Computed values

Within rVV10, orthorhombic As is found to have a frequency of the highest optical mode at Γ in the computed cell of 246.8 cm⁻¹.
Zr2GaN (Cm) was studied in PET-OMAD-S (machine-learned potential), where its frequency of the highest optical mode at Γ in the computed cell equals 529.1 cm⁻¹.